DFT results

[GGA-PBE] Hf3ZrCN3 in R3m: mean density of states in a window of roughly ±0.4 eV centred on EF = 0.267 states/eV per atom
[LDA] SiTe2, substitutional indium impurity at the silicon site (In_{Si}) in a sheet, 25% In substitution: mean density of states in a window of roughly ±0.4 eV centred on EF = 0.458 states/eV per atom